Simulation summary

| Formula | Space group | System | Functional | Remark | Result |
|---|---|---|---|---|---|
| ordered Hf0.25Zr0.5Ti0.25Si2 | Amm2, #38 | Zr-site Ta, x_Ta = 25% | WC | - | density of states within about 0.4 eV of the Fermi level 0.339 states/eV per atom |
| AlSi13C2Ge12 | P1 | - | r2SCAN | - | calculated widest gap near the Fermi level 0.644 eV; calculated gap between filled and empty levels 0.000 eV |
| Cd5ZnTe6 | P31m | (10-10) surface, 6.8 Å film | HSEsol | - | calculated smallest direct gap 2.520 eV |
| Cu2Rh(0001) slab | P-3m1, #164 | t_film = 6.3 Å | PBEsol | - | surface energy 1.88 J/m² |
| Pd3Co4 | P3m1, #156 | - | r2SCAN | - | lattice constant a 2.651 Å; lattice constant c 29.46 Å |
| AlNiRuNb | I-4m2, #119 | neutral Ru-on-Nb antisite defect, 32-atom cell, chemical potentials of the pure elements | PET-OMat-S (machine-learned potential) | - | formation energy 0.64 eV |
| nickel monosilicide | - | (001)-oriented film, roughly 8 Å in thickness, outermost Ni sites occupied by Pt | PBEsol | - | mean distance to the nearest neighbour 2.289 Å; height between the outermost atoms 7.571 Å; distance from a replaced site to the nearest atom of the rest of the film 2.386 Å |
| Cu6ScSi2 | P4/mmm, #123 | neutral Si-on-Cu antisite defect (12-fold site), simulation box of 36 atoms | r2SCAN | - | density of states within about 0.4 eV of the Fermi level 0.309 states/eV per atom |
| Ga3ZnHf3(100) slab | C2/m, #12 | t_film = 9.5 Å | HISS | - | density of states within about 0.2 eV of the Fermi level 0.429 states/eV per atom |
| Cs5H4Br | C2/m, #12 | neutral H vacancy defect (site 2 of 2), simulation box of 30 atoms | PBEsol+D3(BJ) | - | net spin moment of the cell 0.995 μB; largest spin moment on one atom 0.143 μB |
| Ba2TiNbO6 | Fm-3m | neutral Ba interstitial, 30-atom cell | WC | - | density of states within about 0.4 eV of the Fermi level 0.239 states/eV per atom |
| Cr4AgZnTe5Se3 | Cm | - | r²SCAN+rVV10 | doubtful: it includes the strain energy of another functional's geometry | energy of mixing from Cr4AgZnTe8 and Cr4AgZnSe8 in the F-43m structure 21.10 meV/atom |
| Pd2CaSb(100) slab | Pnma, #62 | t_film = 11.3 Å | r2SCAN | - | mean distance to the nearest neighbour 2.728 Å; distance between the film's outermost nuclei 10.03 Å; shortest distance between two atoms 2.606 Å |
| Hf6ZrTi2 | P6/mmm | (10-10) surface, 16.8 Å film | vdW-DF3-opt2 | - | density of states within about 0.2 eV of the Fermi level 1.280 states/eV per atom |
| ZrSc5Sb6 | C2/m, #12 | - | rVV10 | - | density of states within about 0.4 eV of the Fermi level 0.330 states/eV per atom |
| Mo5Nb | C2/m, #12 | - | HSE06 | - | density of states within about 0.2 eV of the Fermi level 0.413 states/eV per atom |
| C15 V2Ta | Fd-3m, #227 | - | PBEsol+DMFT | - | largest lasting moment of a d shell in the paramagnet 0.196 μB; largest instantaneous moment of a d shell 1.860 μB |
| ordered In0.125Ga0.875N | Pm, #6 | Ga-site Mg (site 2 of 7), on 1 of 14 sublattice sites | r2SCAN | - | substitution energy 1.10 eV |
| AlCuPt2 | I4/mmm, #139 | - | MACE-MPA-0 (machine-learned potential) | - | formation energy -0.71 eV per atom |
| Pt3CoCa2Si4 | P-4m2, #115 | - | r²SCAN+rVV10 | - | density of states within about 0.4 eV of the Fermi level 0.410 states/eV per atom; spin polarisation near the Fermi level 2.32 %; largest spin moment on one atom 1.000 μB |
| PtRu2Ti3(101) slab | P4/mmm, #123 | t_film = 5.9 Å | LDA | doubtful: it includes the strain energy of another functional's geometry | surface energy 2.97 J/m² |
| rock-salt InN | Fm-3m | Te substituting for In, 1 in 16 | vdW-DF2 | - | calculated gap between filled and empty levels 0.000 eV |
| Y4O3 | Fmmm, #69 | - | r2SCAN | - | volume 16.4 Å³ per atom |
| PtLaGe3(100) slab | P2/m, #10 | t_film = 12.7 Å | r2SCAN | - | surface energy 1.06 J/m² |